| Compound | Theory | Remark | Activation barrier from the adsorbed reactant [eV] | Energy of the transition state relative to the gas-phase reactant [eV] |
|---|---|---|---|---|
| loss of one Cl atom from adsorbed SiCl₄ to the Mo(110) surface, leaving SiCl₃* and Cl* | optB88-vdW//rev-vdW-DF2 | the same calculation in rev-vdW-DF2 missed its lab check; the saddle is mainly another motion than the bond's breaking; further bonds break past the saddle | 0.07 | -0.63 |
| the reaction BH2Cl* → BH2* + Cl* on Ru(0001) | r2SCAN+rVV10//rev-vdW-DF2 | the same calculation in rev-vdW-DF2 missed its lab check | 0.31 | -2.71 |